DFT results

Crystal  Space group  System  Method  Remark  Result
Al(CH3CH(CH2)CH3)F2_ads → AlF2_ads + CH3CH(CH2)CH3_ads on Al-terminated D023-ZrAl3(110)  -  -  r²SCAN+rVV10//rev-vdW-DF2  this method puts whole depositions too far uphill  energy change of the surface reaction, each species adsorbed on its own 0.59 eV
HCOOH adsorbate on Rh(111) precovered with acetylacetonate (acac) at an areal density of 1.3 nm⁻²  -  1.57 nm² cell, acac: acetylacetonate  rev-vdW-DF2  -  shortest adsorbate-to-substrate O–Rh bond distance 2.27 angstrom; longest O-C bond length in the adsorbate 1.29 angstrom; C–H bond length in the adsorbate 1.11 angstrom; O–H bond length in the adsorbate 1.08 angstrom
Hf1 O2  #29  Al–H defect pair (Al_Hf–H_i), charge -1, spin 1/2, about C1 symmetry, nucleus: O with 1 H at 0.98 Å, 1 Al at 1.95 Å and 2 Hf at 2.37 to 2.40 Å, 2.37 Å from the atom with the most spin  r²SCAN on HSE06 geometries  this charge is never the stable one; the electron may be partly the host's own  nuclear quadrupole coupling constant of ¹⁷O -4.95 MHz; atomic spin population (Voronoi partitioning) 0.053 electrons
Ru(0001) surface with a (2×2) overlayer of O in hcp hollows at 0.25 ML coverage  -  band of the rock of CH3 bonded to C (the higher in wavenumber of 2 such; one mode per cell) at the reacting site after the step Pt(MeCp)Me3 → Pt(MeCp)Me2* + Me*, lateral cell size 1.0 nm²  r²SCAN+rVV10  the product may have lower forms  relative weight of the specified vibration in the band 71 %
amorphous SiO2 surface with 4.1 OH groups per square nanometer  -  reaction O-H* + O-Al(OMe)2* → (O)2Al(OMe)* + MeOH (later ligand exchange; following O-H* + Al(OMe)3 → O-Al(OMe)2* + MeOH; the grafted Al is bonded to one O and one OH of the surface), periodic cell with a 1.45 nm² cross section  rev-vdW-DF2//r²SCAN+rVV10  not checked against measurements; one patch of a glass that a learned potential made  energy of reaction including desorption of the gaseous product 1.53 eV; best-site reaction energy to the separated products 1.27 eV; ΔEr to the adsorbed state, before desorption -0.11 eV; energy cost of releasing the product molecule from the surface into the gas phase 1.64 eV
F_O defect in amorphous Ga2O3  -  site: O, original bonds: O–Ga 1.79 Å, O–Ga 1.86 Å, O–Ga 1.98 Å  r²SCAN  a learned potential made the glass; not checked against measurements; one site in one model  Fermi level, counted upwards from the conduction band minimum, at which the ion takes two electrons and parts into a neutral O vacancy and a distant ion (charge +1) -0.18 eV
zinc-blende GaAs  F-43m  Nb on Ga's site, charge +1, 1 unpaired electron, no free-carrier scattering, 1e20 defects/cm³  r²SCAN + T-matrix and Boltzmann transport  this method missed its lab check on dopants that give free carriers; leaves out scattering by the defect's spin or reorientation; sensitive to a small gap between the defect's levels  κL (300 K, defect mass perturbation only) 40.3 W m⁻¹ K⁻¹
wurtzite GaN  -  F–Li defect pair (F_N–Li_Ga), charge +1, spin 1/2, about Cs symmetry, nucleus: N with 4 Ga at 1.95 to 1.96 Å, 3.0 Å from the atom with the most spin, mean of 2 alike  HSE  -  ¹⁴N Fermi contact hyperfine constant 3.75 MHz; ¹⁴N anisotropic hyperfine constant b (A∥ = a + 2b) 2.57 MHz; ¹⁴N NQCC 0.27 MHz; electric field gradient asymmetry parameter 0.25; atomic spin population (Voronoi partitioning) 0.045 electrons; net s-electron spin within the atom's projector augmented-wave sphere 0.002 electrons